Crystal & Symmetry & System & Functional & Result \\
\hline
In₂CdGeAs₄ & I4̄2m, no. 121 & (103) face & r²SCAN & surface energy 0.6 J m⁻² \\
ordered MoSe₀.₅S₁.₅ & P6₃/mmc, no. 194 & - & r2SCAN+rVV10 & cell volume per atom 19 A^3/atom \\
AcTe & Fm3̄m, no. 225 & (210) face & LDA & work function 2.8 eV \\
HfCd₃Ag₈Ge₄Te₁₂Se₄ & Cm, no. 8 & - & r2SCAN+rVV10 & ρ_calc 6.00 g/cm3; decomposition energy (negative if stable) 112 meV per atom; energy of cohesion 3.10 eV/atom; electronic DOS g(EF) 0.21 per eV per atom \\
ZrSnO4 & Cmmm & gap: HSE06, wavelength: 589, thickness: 500 & an independent-particle absorption spectrum (r2SCAN, shifted to HSE06's gap) & calculated offset of the absorption edge above Eg 0.71 eV; refractive index at 589 nm 2.03; birefringence Δn at 589 nm 0.120 \\
Ti4V7MoO28 & P1 & - & HSEsol & calculated VBM–CBM gap 1.3 eV \\
α-W₂ErKO₈ & - & neutral tungsten vacancy defect, tungsten chemical potential at its upper limit & r²SCAN & formation enthalpy 13.6 eV \\
MgCuO₂ & C2/m, no. 12 & (101̄) face & r2SCAN+rVV10 & surface energy 0.9 J m⁻² \\